Task: estimate the r2SCAN+rVV10 result for K3Sc2VSe6 (C2/m).
Answer: quadrupole coupling size (V) 9.01 MHz and highest NQR line (V) 1.93 MHz

Task: estimate the DFT-r2SCAN result for SrPtSn₂ (P2₁/m).
Answer: elastic constant (C46) 0.1 GPa

Task: estimate the DFT-r2SCAN result for Mg₄In₇Sn (P1̄).
Answer: volume 24.1 Å³ per atom

Task: estimate the r2SCAN+rVV10 result for K₂H₄TeO₆ (C2/c).
Answer: volume 12.7 Å³ per atom